The complex formed by an oxygen-for-nitrogen substitution and a titanium-for-aluminum substitution (O_{N}–Ti_{Al}) in 2H-aluminium nitride (charge 0, spin 1, about Cs symmetry, nucleus: Al with 4 N at 1.85 to 1.92 Å, 2.98 Å from the atom with the most spin, mean of 2 alike) was studied in r²SCAN on HSE06 geometries (remark: the isotropic part lacks core polarization), where its isotropic hyperfine parameter a for ²⁷Al equals 7.63 MHz and its ²⁷Al anisotropic hyperfine constant b (A∥ = a + 2b) equals 0.40 MHz. Within r²SCAN on HSE06 geometries, the complex formed by a zinc-for-aluminum substitution and a hydrogen interstitial (Zn_{Al}–H_{i}) in alpha-aluminium oxide in R-3c (charge -1, spin 1/2, about C3 symmetry, nucleus: Al with 6 O at 1.86 to 1.98 Å, 2.79 Å from the atom with the most spin, mean of 6 alike) (remark: this charge is never the stable one; the isotropic part lacks core polarization) is found to have an isotropic hyperfine parameter a for ²⁷Al of -3.10 MHz and a ²⁷Al anisotropic hyperfine constant b (A∥ = a + 2b) of 0.64 MHz.